Calculated properties

Pd₃Ag₂Sb₂ (space group #166) by r²SCAN -> reflectance (450 nm) 45 %, reflectance (550 nm) 55 %, reflectance (633 nm) 61 %, reflectance (650 nm) 61 %
NaAuF₅ (space group #2) by r²SCAN -> electrons per atom (filled shells, Au 5d) 8.3, band centre from the valence band top (filled shells, Au 5d) -3.95 eV, electrons per atom (filled shells, F 2p) 5.5, band centre from the valence band top (filled shells, F 2p) -2.60 eV
HfPd₁₄Zn (space group #123) by r²SCAN -> interband ε2 (0.5 eV) 80, interband ε2 (0.75 eV) 59, interband ε2 (1 eV) 53, interband ε2 (1.25 eV) 36, interband ε2 (1.5 eV) 28, interband ε2 (2 eV) 20
Sr₃InAlO₆ (space group #167) by r²SCAN -> field gradient Vzz (Sr) 5.62 ×10²¹ V/m², field gradient's asymmetry (Sr) 0.49, quadrupole coupling size (Sr) 41.4 MHz, highest NQR line (Sr) 6.77 MHz, field gradient Vzz (In) -11.7 ×10²¹ V/m², field gradient's asymmetry (In) 0.00